Hf1 S4 V1 (P2/m), 2D slab, 2L by LDA → total magnetic moment per atom 0.12 μB/atom